Simulation summary

Ba4Te3S (Pmmm) by r2SCAN+rVV10 -> volume 41 Å³ per atom
ordered SrGa0.5Al0.5 (P21/m) by r2SCAN -> volume 33 Å³ per atom
PtAg4Au7 (P-1) by r2SCAN -> volume 17 Å³ per atom
Cs2PdAt6 (Fm-3m) by r2SCAN+rVV10 -> volume 42 Å³ per atom